DFT results

Crystal	System	Theory	Remark	van der Waals surface coverage	Largest opening diameter [Å]	Average height of each molecule's highest atom above the surface [Å]
clean (100) surface of TiN	inhibitor layer of butyl(dimethylamino)dimethylsilane (bound by SiMe2(nBu)(NMe2) → SiC8H20N* + ½ H2), 0.6 molecules per nm² in a 1.78 nm² surface cell	r2SCAN+rVV10	this layer may not form	0.33	7.8	5.5
SiOCH model surface of methylated a-SiO2 (2.8 Si-CH3/nm², 1.4 OH/nm²)	full inhibitor layer of phenol (bound by phenol → C6H5O* + H*, opening a bond of the surface), 3.4 molecules per nm² in a 1.45 nm² surface cell	r2SCAN+rVV10	one patch of a glass that a learned potential made; the slab may have a lower form; this layer may not form	0.90	1.4	4.0